Simulation summary

r2SCAN+rVV10, harmonic predicts that KBa2SrPOTe (Imm2) (element: Ba) has a frequency of the lowest-lying optic mode at the Brillouin-zone centre (r²SCAN, imaginary taken as negative) of 41 cm-1, a highest q = 0 phonon frequency from the analytic part of the r2SCAN dynamical matrix of 306 cm-1, a minimum r2SCAN phonon frequency at cell-doubling zone-boundary points (negative if imaginary) of 19 cm-1, a r2SCAN most negative phonon frequency (0 if no imaginary modes) of 0 cm-1, a highest r2SCAN phonon frequency of 432 cm-1 and a centre of gravity of the r²SCAN vibrational density of states of 132 cm-1.
the bands' velocities (r2SCAN, with PBEsol's spin-orbit correction) predicts that B2 HfRu (Pm-3m, No. 221) (spin-orbit: if heavy) has a ħω_p (r²SCAN) of 4.05 eV.
r2SCAN+U gives MgO4W (C2/m, No. 12) a total (electronic + ionic) dielectric constant of 8.4. Experiment gives MgO4W (P2/c) a static permittivity of 18 (298 K, eps22 component, 5-500 kHz).
r2SCAN+rVV10 predicts that AlGaSe3 (Cc, No. 9) has a magnetization M of 0.00 μ_B/atom.
r2SCAN predicts that MgGe (Pnma) has a formation energy from the elements of -0.13 eV per atom.
HSE06+D3 gives Al2SnTe (I-42d, No. 122) a magnetization M of 0.00 μ_B/atom.
rev-vdW-DF2 predicts that CuTe5 (Cmcm, No. 63) has a magnetization M of 0.00 μ_B/atom.
r2SCAN gives Ag3Mg (R-3m, No. 166) (spin-orbit: if heavy) a lowest principal value of ρe-ph at 300 K from r2SCAN with any correction for spin-orbit interaction of 3.51 μΩ cm, a resistivity anisotropy ρ_max/ρ_min (r2SCAN, with any spin-orbit correction) of 1.14, a ρph(77 K) from Ziman's formula (r2SCAN, with any SOC correction) of 0.72 μΩ cm, a temperature coefficient of the phonon-limited resistivity at 300 K (r2SCAN, with any spin-orbit correction) of 0.352 % per K, a Drude transport lifetime τtr at T = 300 K of 20.5 fs and a ħω_p (r²SCAN) of 7.92 eV.
HSE06+D3 gives As6Ba3Cd2Mg4 (I4/mmm, No. 139) a theoretical minimum direct band gap of 1.07 eV, a theoretical band gap including spin-orbit coupling of 0.97 eV, a ρ of 5.38 g/cm³ and a signed distance to the hull of all other phases (positive above) of 28 meV atom⁻¹.
r2SCAN, harmonic gives AuB2Be4Cu9S20Si4 (I-4, No. 82) (element: Au) a frequency of the lowest-lying optic mode at the Brillouin-zone centre (r²SCAN, imaginary taken as negative) of 29 cm-1, a highest q = 0 phonon frequency from the analytic part of the r2SCAN dynamical matrix of 629 cm-1, a minimum r2SCAN phonon frequency at cell-doubling zone-boundary points (negative if imaginary) of 27 cm-1, a r2SCAN most negative phonon frequency (0 if no imaginary modes) of 0 cm-1, a highest r2SCAN phonon frequency of 636 cm-1 and a centre of gravity of the r²SCAN vibrational density of states of 290 cm-1.
r2SCAN predicts that GaN (P63mc) has a formation energy from the elements of -0.15 eV per atom.
r2SCAN predicts that MoN3Ta2 (P-62m, No. 189) has a ρ of 13.10 g/cm³, a signed distance to the hull of all other phases (positive above) of 66 meV atom⁻¹, a cohesive energy of 7.01 eV per atom and an electronic density of states at the Fermi level N(EF) of 0.47 per eV per atom.
HSE06 gives ordered Hf0.5Zr0.5Cu (P4mm, No. 99) a B (HSE06) of 122 GPa, a modulus of rigidity from HSE06 of 56 GPa and a Young's modulus E from the HSE06 hybrid functional of 146 GPa.
r2SCAN+U, Reuss's bound at 300 K gives Li4MoO5 (P-1, No. 2) a Reuss bound on the bulk modulus at T = 300 K calculated with r²SCAN+U of 62.9 GPa.
G0W0 from HSE06 with spin-orbit coupling gives RaS3Zr (P63/mmc, No. 194) (start: HSE06) a G₀W₀ margin of the topological class of 1.24 eV and an E_inv (G0W0, negative for inverted bands) of 1.24 eV.
r2SCAN predicts that BaGe2Ni3 (P63/mmc, No. 194) has an rms group velocity of electrons at the Fermi energy of 4.92 10⁵ m/s and an intermediate-to-minimum plasma frequency ratio of 2.9.
r2SCAN predicts that BiCu3O7Pb2 (Pmmm, No. 47) has a formation energy from the elements of -0.87 eV per atom.
r2SCAN predicts that the (101) surface of SrRh2Bi2 (P4/nmm) has a surface formation energy of 0.73 J/m^2.
r2SCAN+rVV10 gives Au2Pd7Y3 (P4/mmm, No. 123) a shear modulus of 67 GPa and an E-modulus of 175 GPa.
r2SCAN predicts that PdPtS2 (P42/m, No. 84) has a theoretical electronic band gap of 0.16 eV.
Boltzmann equation in PET-MAD, on a structure that the potential relaxed and DFT didn't gives Bi2Hg2Sr (I41/amd, No. 141) (temperature: 300) a relative coherence contribution to the lattice thermal conductivity at 300 K (BTE, machine-learned potential) of 14.88 %, a four-phonon scattering fraction for heat-carrying phonons at 300 K (BTE, MLIP) of 21.1 %, a phonon mean-free-path at a normalised accumulated thermal conductivity of 0.5 at 300 K (Peierls–Boltzmann equation, ML interatomic potential) of 5.2 nm, a κ_lat (a axis, 300 K, MLIP-BTE) of 0.83 W m-1 K-1, a bb component of the lattice thermal conductivity tensor at 300 K (BTE with MLIP force constants) of 0.83 W m-1 K-1 and a lattice thermal conductivity along [001] at 300 K obtained by solving the BTE with MLIP force constants of 0.29 W m-1 K-1.
Boltzmann equation in r2SCAN gives Zn4Be3Si3O13 (P-43n) (temperature: 300) an average lattice thermal conductivity at 300 K from the Boltzmann transport equation with r2SCAN of 18.71 W m-1 K-1, a minimum principal component of κph(300 K) from the BTE at the r²SCAN level of 18.71 W m-1 K-1, a κph anisotropy ratio (max/min, 300 K, r2SCAN-BTE) of 1.00, an average relative linewidth ⟨Γ/ω⟩ at 300 K from the r2SCAN phonon Boltzmann equation of 1.11 % and a fraction of the phonon thermal conductivity carried by interband tunneling at 300 K (r2SCAN BTE) of 3.38 %.
r2SCAN gives Al6CoSi2 (P-62m, No. 189) an average volume per atom of 15.1 Å^3/atom.
r2SCAN+U+rVV10 predicts that BCoO3 (R-3c, No. 167) has a formation energy from the elements of -1.88 eV per atom.